{"formula": "AgAl2F8Na", "sg": "#38", "xc": "r2SCAN meta-GGA", "E_f [eV/atom]": -3.3}
{"formula": "NaO8Rb4TaY2", "sg": "#64", "xc": "r2SCAN+rVV10", "E_f [eV/atom]": -2.7}
{"formula": "B4Ga2Hf3", "sg": "#187", "xc": "r2SCAN meta-GGA", "E_f [eV/atom]": -0.8}
{"formula": "BaLaPt2Si6", "sg": "#38", "xc": "r2SCAN meta-GGA", "E_f [eV/atom]": -0.8}
{"formula": "Mg3C4H4Cl6", "sg": "#2", "xc": "r2SCAN+rVV10", "E_f [eV/atom]": -1.2}
{"formula": "Ga3Ho6Ni13", "sg": "#166", "xc": "r2SCAN meta-GGA", "E_f [eV/atom]": -0.5}
{"formula": "NiSn2Y3", "sg": "#62", "xc": "r2SCAN meta-GGA", "E_f [eV/atom]": -0.8}
{"formula": "Al2NiRh", "sg": "#123", "xc": "r2SCAN+rVV10", "E_f [eV/atom]": -0.9}
{"formula": "N2ScSnZr2", "sg": "#194", "xc": "r2SCAN meta-GGA", "E_f [eV/atom]": -1.5}
{"formula": "BeHgTe8Zn6", "sg": "#111", "xc": "r2SCAN+rVV10", "E_f [eV/atom]": -0.5}
{"formula": "HgO32Sr23Zr4", "sg": "#38", "xc": "r2SCAN meta-GGA", "E_f [eV/atom]": -3.1}
{"formula": "CuSbN2F6", "sg": "Pnma", "xc": "r2SCAN+rVV10", "E_f [eV/atom]": -1.8}